r²SCAN+rVV10 with HSE06 band edges run on In₃AlAs₄ (P4̄3m, no. 215), Cl at the As position (Cl_As), an ordered alloy, in the growth that favours it most, with chemical potentials relative to the elements of -2.31 eV for Cl and -0.72 eV for As (remark: not checked against measurements) finished: formation energy at the VBM for charge state +2 = 0.15 eV, formation energy at the VBM for charge state 0 = 1.87 eV, formation energy at the VBM for charge state -1 = 3.62 eV, E_form (E_F at midgap) = 1.19 eV
r²SCAN with HSE06 band edges run on rutile TiO2 (P42/mnm), interstitial Na, in the growth that favours it most, with chemical potentials relative to the elements of -1.44 eV for Na (remark: a lower state may be missing; not checked against measurements) finished: formation energy at the VBM for charge state +1 = -0.51 eV, E_form (E_F at midgap) = 1.18 eV
r²SCAN+rVV10 with HSE06 band edges run on alpha-germanium(II) telluride, interstitial N (Nᵢ), in the growth that favours it most, with chemical potentials relative to the elements of -1.03 eV for N (remark: a lower state may be missing; not checked against measurements) finished: formation energy at the VBM for charge state +1 = 3.44 eV, formation energy at the VBM for charge state -1 = 3.00 eV, formation energy at the VBM for charge state -3 = 3.94 eV, E_form (E_F at midgap) = 2.64 eV
HSE run on HfO2 (Pca21), interstitial As, with the pure elements as reservoirs (remark: a lower state may be missing; the guest may have taken a host atom's site; not checked against measurements) finished: formation energy at the VBM for charge state -3 = 19.63 eV
r²SCAN with HSE06 band edges run on bixbyite scandium sesquioxide, P at the Sc position (P_Sc), on the 8a site with 6 O neighbours at a mean 2.12 Å, in the growth that favours it most, with chemical potentials relative to the elements of 0 eV for P and -4.07 eV for Sc (remark: not checked against measurements) finished: formation energy at the VBM for charge state +2 = -3.69 eV, formation energy at the VBM for charge state +1 = 0.53 eV, formation energy at the VBM for charge state 0 = 3.36 eV, E_form (E_F at midgap) = 2.00 eV
r²SCAN with HSE06 band edges run on hexagonal moly disilicide, interstitial P (Pᵢ), in the growth that favours it most, with chemical potentials relative to the elements of -0.27 eV for P (remark: an unsure finite-size correction; a lower state may be missing; the defect may not keep this charge in a larger cell; not checked against measurements) finished: formation energy at the VBM for charge state -3 = 9.34 eV
r²SCAN+rVV10 with HSE06 band edges run on ZnTe (zinc telluride), Ru at the Zn position (Ru_Zn), in the growth that favours it most, with chemical potentials relative to the elements of 0 eV for Ru and -0.45 eV for Zn (remark: not checked against measurements) finished: formation energy at the VBM for charge state +2 = 1.61 eV, formation energy at the VBM for charge state +1 = 1.80 eV, formation energy at the VBM for charge state 0 = 2.48 eV, formation energy at the VBM for charge state -1 = 3.62 eV, formation energy at the VBM for charge state -2 = 6.15 eV, E_form (E_F at midgap) = 2.46 eV
r²SCAN with HSE06 band edges run on beta-Ga2O3 (C2/m), Sn on Ga's site, on the 4i site with 6 O neighbours at a mean 2.00 Å, in the growth that favours it most, with chemical potentials relative to the elements of 0 eV for Sn and -1.01 eV for Ga (remark: not checked against measurements) finished: formation energy at the VBM for charge state +1 = -2.94 eV, E_form (E_F at midgap) = -0.85 eV
r²SCAN with HSE06 band edges run on sinoite (disilicon dinitride oxide), Au at the Si position (Au_Si), in the growth that favours it most, with chemical potentials relative to the elements of 0 eV for Au and -1.69 eV for Si (remark: not converged with the cell's size; an unsure finite-size correction; not checked against measurements) finished: formation energy at the VBM for charge state -3 = 18.92 eV, formation energy at the VBM for charge state -4 = 25.40 eV
r²SCAN with HSE06 band edges run on GaAs (gallium monoarsenide), interstitial C (Cᵢ), in the growth that favours it most, with chemical potentials relative to the elements of 0 eV for C (remark: a lower state may be missing; not checked against measurements) finished: formation energy at the VBM for charge state +2 = 4.79 eV, formation energy at the VBM for charge state +1 = 4.44 eV, formation energy at the VBM for charge state 0 = 4.88 eV, formation energy at the VBM for charge state -1 = 5.90 eV, formation energy at the VBM for charge state -2 = 7.69 eV, E_form (E_F at midgap) = 4.88 eV
r²SCAN with HSE06 band edges run on 4H-carborundum, Rh at the C position (Rh_C), on the 2a site with 4 Si neighbours at a mean 1.89 Å, in the growth that favours it most, with chemical potentials relative to the elements of -1.1 eV for Rh and 0 eV for C (remark: not converged with the cell's size; not checked against measurements) finished: formation energy at the VBM for charge state +1 = 3.08 eV, formation energy at the VBM for charge state -1 = 8.30 eV
r²SCAN+rVV10 with HSE06 band edges run on hexagonal cadmium(II) selenide, Gd at the Cd position (Gd_Cd), with chemical potentials relative to the elements of 0 eV for Gd and 0 eV for Cd (remark: the guest's 4f shell is frozen; not checked against measurements) finished: formation energy at the VBM for charge state +1 = -3.75 eV, E_form (E_F at midgap) = -2.96 eV